crystal	symmetry	system	theory	remark	result
an extra F atom in amorphous TaC	-	mean over cells, without zero-point energy	RPBE on rescaled r²SCAN geometries	not checked against measurements; an unconverged hop may be higher; leaves out a cell with no converged saddle; for H in metallic glasses such barriers are mostly above the measured ones; a learned potential made the glass	activation energy Qp for permeation from gaseous F2 on a per-atom basis -0.04 eV
breaking of the Si-Ge bond in a cluster model of SiGe, SiH3-GeH3, on reaction with NH2O⁻ in the aqueous phase	-	3 additional explicit water molecules, 1 M etchant, associative mechanism	DLPNO-CCSD(T)/CBS//B3LYP-D4 plus ωB97M-V/SMD solvation	this method missed its lab check; ωB97M-V's barriers for Ge and SiGe are far above those from measured etch rates	maximum Gibbs energy rise from the reactants or any minimum to a later transition state at 25 °C 48.6 kJ/mol; log₁₀(k_TST/s⁻¹) per bond (25 °C, [etchant] = 1 M) 4.3
non-attaching electron-impact ion-pair formation Ru(allyl)I(CO) → RuI(CO)⁻ + allyl⁺ in the gas phase	-	-	CCSD(T)//ωB97X-D3(BJ)	not checked against measurements; some of this molecule's thresholds have a large triples correction	thermochemical threshold Eth(0 K) 8.95 eV
ZrSi2	Cmcm	C49 structure, axes c < a < b, in shear on (010) along [100], other stresses relaxed	r²SCAN	-	volume strain εV under 1.4% applied shear strain 0.0 %; volume strain εV under 3.5% applied shear strain 0.1 %; volume strain εV under 7% applied shear strain 0.6 %; volume strain εV under 10.5% applied shear strain 1.3 %; volume strain εV under 14% applied shear strain 2.3 %; volume strain εV under 17.5% applied shear strain 3.4 %
Cu	#225	pair of substitutional cobalt (replacing copper) and interstitial hydrogen atoms, periodic simulation cell of 108 sites	RPBE on rescaled r²SCAN geometries	not checked against measurements; only an order of magnitude, with no vibrational entropy	log10 of the equilibrium association constant K = [XY]/([X][Y]) in dilute solution at 100 °C (pair and free-solute concentrations per host atom) 3.2; log10 of the equilibrium association constant K = [XY]/([X][Y]) in dilute solution at 400 °C (pair and free-solute concentrations per host atom) 2.3
α-Al2O3	R-3c	Ge on Al's site next to N on O's site, charge -1, spin 1/2, about C1 symmetry, nucleus: O with 3 Al at 1.82 to 1.95 Å and 1 Ge at 2.21 Å, 2.21 Å from the atom with the most spin	HSE	this charge is never the stable one	PAW-sphere p spin population of the atom 0.040 electrons
SiO2(101) (α-cristobalite, 4.9 single silanols/nm²)	-	reaction O-InEt2* + NH3 → O-InEt(NH2)* + C2H6 (co-reactant's ligand exchange; following O-H* + InEt3 → O-InEt2* + C2H6; the grafted In is bonded to one O and one OH of the surface), cell area 1.63 nm²	transition-state theory on HSE06-D3(BJ)//r²SCAN+rVV10 with a CCSD(T) cluster correction	r2SCAN+rVV10 missed its lab check on barriers; a lower path may exist	log_10 k(300 °C) for barrier crossing by the adsorbed reactant (k in s⁻¹) 2.1; log_10 k(400 °C) for barrier crossing by the adsorbed reactant (k in s⁻¹) 3.7
isolated slab with 12 metal-atom layers built from bulk ferroelectric Pca21 ZrO2 in the (011) orientation	-	polar axis [001], no adsorbates	one-shot HSE06 on r²SCAN+rVV10 orbitals and geometries	not checked against measurements; it may have no barrier to the lower form; only metastable; the k-mesh can miss a band edge	EA (bulk band edge, positive polar face) 0.46 eV; E_vac − E_CBM(bulk) at the negative polar face 2.77 eV
Zn2SnO4 (P4122) with Ti on 12.5% of the Zn sites (3.1×10²¹ cm⁻³)	-	periodic array of neutral dopants, site beside 6 O, at the undoped r2SCAN lattice, no spin-orbit coupling	LAK on r²SCAN geometries	the same calculation in HSE06 missed its lab check; dopant states pin the Fermi level, so the carrier count is an estimate	Moss–Burstein shift from rigid-band filling of the pure host to the same electron concentration 1.763 eV; m*_opt (undoped host, rigid bands, same electron concentration) 0.549 m0; unscreened Drude plasma frequency of the pure host with equivalent rigid-band electron doping 2.57 eV
CN on Ir(100)	-	supercell area of 1.19 nm²	rev-vdW-DF2	-	work function Φ at 10.1 nm⁻² 8.22 eV; average net Bader charge on each adsorbate at 10.1 nm^-2 -0.40 e; work function Φ at 11.8 nm⁻² 8.52 eV; average net Bader charge on each adsorbate at 11.8 nm^-2 -0.33 e; work function Φ at 13.4 nm⁻² 9.20 eV; average net Bader charge on each adsorbate at 13.4 nm^-2 -0.24 e
added Ni atom in a-La2Hf2O7	-	total charge +2, EF halfway between the band edges, sample mean over cells with the metal at each cell's lowest-energy site	PBEsol on r²SCAN geometries	not checked against measurements; a learned potential made the glass	solution energy relative to bulk Ni 2.00 eV; insertion energy relative to an isolated Ni atom -3.46 eV
β-Ga2O3	#12	beryllium dopant on a gallium site next to a sulfur dopant on an oxygen site, charge +1, on the Ga site with 4 O at 1.84 to 1.87 Å and the O site with 3 Ga at 1.84 to 1.94 Å, atom: Be with 3 O at 1.60 to 1.65 Å and 1 S at 2.14 Å, part of the defect	HSE06 ΔSCF on r²SCAN geometries	such values missed their lab check, which had only other elements	Be 1s BE shift referenced to the beryllium-on-gallium defect with charge -1 0.48 eV
TiO2	#136	cleavage fracture on (111) planes, rutile-type, corrugated cut interlocking by 0.24 Å, O-terminated on both sides	r²SCAN	this cut was chosen for its relaxed work, and a flat one may break fewer bonds	unrelaxed separation energy at an opening displacement of 1.05 Å 3.465 J/m2; unrelaxed separation energy at an opening displacement of 1.4 Å 4.384 J/m2; unrelaxed separation energy at an opening displacement of 1.9 Å 5.235 J/m2; unrelaxed separation energy at an opening displacement of 2.6 Å 5.842 J/m2; unrelaxed separation energy at an opening displacement of 3.6 Å 6.144 J/m2
TaSi2	P6222	Cd migration by the vacancy mechanism, on Si's site, paired with a vacancy of Si	PBEsol on r²SCAN geometries	not checked against measurements	solute–vacancy binding energy (positive = attractive) 0.14 eV
aqueous cleavage of the Si-N bond of SiCl(OH)2-NHSiH3 (a cluster model of nitride with leftover Cl) by water (helped by NH3)	-	3 additional explicit water molecules, 1 M etchant, associative mechanism	B3LYP-D4/C-PCM	this method missed its lab check; ωB97M-V's Si-N barriers are far below those from measured etch rates	free energy difference at 25 °C between the two points that fix the ωB97M-V barrier (upper minus lower) 70.7 kJ/mol
reaction Co(EtCp)2* + H* → Co(EtCp)* + EtCpH* on Co(0001)	-	EtCpH: 1-ethylcyclopentadiene	RPBE//rev-vdW-DF2	the path may rise further; an H atom lies under the surface at this top, so a lower path may exist; only an estimate, as no saddle converged	ΔE‡ from the separately adsorbed reactants 1.70 eV
wurtzite GaN	P63mc	S on N's site next to a vacancy of Ga, net spin 1 μB at charge -1 and 0 μB at charge -2	DD-r²SCAN	-	(2−/−) level relative to the valence band maximum 2.19 eV; (2−/−) level's depth below the conduction band minimum 1.50 eV
SiGe (F-43m) with Se on 6.25% of the Ge sites (1.5×10²¹ cm⁻³)	-	ordered alloy, periodic array of neutral dopants, at the undoped r2SCAN lattice, no spin-orbit coupling	HSE06 on r²SCAN geometries	not checked against measurements; its carriers are neither clearly free nor bound	VBM shift upon doping, with host-core alignment -0.188 eV; retained spectral weight at the valence band maximum (VBM) 94 %; Se contribution to the valence band maximum 3.1 %
MoCl5/monolayer WSe2, freestanding	-	undissociated, 0.66 molecules/nm²	RPBE-D3//r²SCAN+rVV10	not checked against measurements; the gap nearly closes, so it's sensitive to the cell and method	adsorption energy, defined as E(adsorbate/surface) − E(surface) − E(free adsorbate) -0.74 eV
the reaction SiH3Cl* → SiH2Cl* + H* on Si-terminated NbSi2(10-12) precovered with 16.3 F per nm²	-	1.53 nm² cell	r²SCAN+rVV10//rev-vdW-DF2	the same calculation in rev-vdW-DF2 missed its lab check on clean surfaces' barriers; the layer has a lower arrangement that the search missed; the surface itself rearranges; the layer rearranges into a lower form than its reference; may include a further rebuilding of the surface; only an estimate, as no saddle converged	ETS − E(gas-phase reactant) 0.89 eV; transition-state energy relative to that on the clean surface, both referenced to the gas phase 1.90 eV
an adatom of Ga on free-standing monolayer 2H-MoS2	-	-	r²SCAN+rVV10 + spin-orbit coupling	depends on the cell's size; a carrier spreads over the cell; such values missed their lab check	(0/+) level relative to the valence band maximum 1.31 eV; (0/+) level's depth below the conduction band minimum 0.42 eV; charge-state transition energy E(+1/0) on the absolute vacuum scale -4.82 eV
vitreous Zr2Al2O7	-	reaction Al-O + HCl → Al-Cl + H-O of one molecule with one Al-O bond, product, typical Al–O bond of 1.81 Å, attacked Al: 5 O, leaving O: 1 Al, 2 Zr at 101°, 125° to the bond	r²SCAN+rVV10	a learned potential made the glass; other bonds change too; the molecule falls apart with no barrier; the attacked bond doesn't fully break	Bader charge on the attacked Al atom 2.51 e; Bader charge of the leaving oxygen -1.38 e; net Bader charge on the reacting molecule's Cl -0.86 e; net Bader charge on the transferring H 0.62 e
amorphous In-Ga oxide (In:Ga = 2:1)	-	Ga atom (neighbours O at 1.83, 1.84 and 1.86 Å; H at 1.61 Å; nearest metal Ga at 3.06 Å; 1.61 Å from the defect) at an O vacancy holding two H (charge +2; as one H on metal and a hydroxyl; the missing O was bonded to 2 In and 2 Ga; nearest metals Ga at 1.8 Å, Ga at 1.9 Å, In at 2.7 Å, In at 3.2 Å and Ga at 3.5 Å)	HSE06 ΔSCF on r²SCAN geometries	not checked against measurements; a learned potential made the glass; includes a lasting rearrangement of the glass; without the cell's charged background, about 0.2 eV higher per unit of positive charge	core-electron binding energy shift ΔCEBE of Ga 2p from the Ga mean in the defect-free film 0.64 eV
In_2 cluster adsorbed on Pt(111)	-	most favorable lying-down configuration	r²SCAN+rVV10	the program warned about an electronic state	shortest In-In internuclear distance in the cluster 3.54 Å; shortest interatomic distance to Pt in the surface 2.71 Å; cluster net charge from Bader analysis 1.21 e; ms of the cluster (Hirshfeld, net) 0.0 Bohr magnetons; cluster–substrate binding energy excluding the relaxation of the detached cluster (positive = bound) 7.05 eV
GaP	#216	substitutional Ni on the Ga site at the P core of the Lomer edge dislocation, Burgers vector 1/2⟨110⟩, line along ⟨110⟩, glide plane (001), core structure: 5/7 ring, one defect per 15.4 Å of line	HSE06 on r²SCAN geometries	the same calculation in r2SCAN missed its lab check in Si; may be much too strong, as the cell's other dislocations add to the shear; includes the potential of a charged line, which depends on the cell; the crystal between the cell's cores is strongly sheared	segregation energy to the dislocation with EF at VBM + 0.37 eV, sign chosen so that positive means attraction 0.86 eV; segregation energy to the dislocation with EF at VBM + 1.59 eV, sign chosen so that positive means attraction 1.32 eV
gaseous TeH(NEt2)⁺	-	doublet, cation of: (diethylamido)hydridotellurium	ωB97X-D3(BJ)	the ion is at best metastable	ZPE 4.001 eV
single chlorine adatom supported on monolayer PtSe2 in the 1T phase	-	-	r²SCAN+rVV10	-	adatom–Se bond length (shortest) at the most stable site 2.40 Å; adatom height at the lowest-energy site, relative to the outermost atom of the clean surface 2.11 Å; Bader partial charge at the energetically preferred site -0.40 e; size of the adatom's Hirshfeld spin moment at its lowest-energy binding site 0.26 Bohr magnetons
the reaction CH3CH* → CH3* + CH* on Co/Si-terminated CoSi2(110)	-	-	r²SCAN+rVV10//rev-vdW-DF2	not checked against measurements	surface reaction energy ΔE, each adsorbate in its own cell 0.06 eV
Si(111):H (1 H per top Si)	-	etch step (*Si)3SiI + HI(g) → (*Si)2SiI2 + *SiH (HI breaking the Si-Si back bond), cell area 1.15 nm²	transition-state theory on HSE06-D3(BJ)//r²SCAN+rVV10	r2SCAN+rVV10 missed its lab check on barriers	decadic logarithm of the barrier-crossing frequency per vacant site in s⁻¹ from the gas at 1 Torr and 25 °C -29.4; decadic logarithm of the barrier-crossing frequency per vacant site in s⁻¹ from the gas at 1 Torr and 250 °C -15.6; decadic logarithm of the barrier-crossing frequency per vacant site in s⁻¹ from the gas at 1 Torr and 600 °C -8.1; log10 of the forward rate constant (s⁻¹) at 25 °C, starting from the adsorbed reactant -24.3; log10 of the forward rate constant (s⁻¹) at 250 °C, starting from the adsorbed reactant -8.6; log10 of the forward rate constant (s⁻¹) at 600 °C, starting from the adsorbed reactant -0.2
Mo(acac)3 adsorbed on Mo(110) precovered with 11.4 Si per nm²	-	1.75 nm² cell, acac: acetylacetonate	rev-vdW-DF2	this method missed its lab check on clean surfaces	energy of adsorption (negative = exothermic) -1.66 eV
all-amorphous Hf0.5Zr0.5O2-on-SiO2 stack	-	interstitial H (charge +1; 2.0 Å into the amorphous SiO2 from the interface; nearest its centre are H at 0.0 Å, O at 1.0 Å and Si at 2.3 Å) in a stack	PBEsol on HSE06 geometries	atoms' shifts narrowly missed their lab check; one small model of the interface	defect-induced Si 2p BE shift without final-state effects (one atom 3.4 Å from the defect center, higher signed value of the 2 site types there) 0.38 eV; defect-induced initial-state O 1s core-level shift for one atom 3.5 Å from the defect center 0.31 eV; defect-induced initial-state O 1s core-level shift for one atom 3.6 Å from the defect center 0.26 eV
first transition state for Ga–N bond cleavage in GaF2(H2O)-NHGa(OH)2(H2O) (GaN cluster model) by H3PO4 in water	-	3 further explicit waters, etchant at 1 mol/L, a path on which the metal first binds the new group; at this point: Ga-O forms	B3LYP-D4/C-PCM	-	distance between the central Ga and the leaving N 1.955 Å; magnitude of the imaginary vibrational frequency 38 cm⁻¹; interatomic distance r(Ga-O) for the developing bond 2.684 Å; forming bond–leaving group bond angle 81 °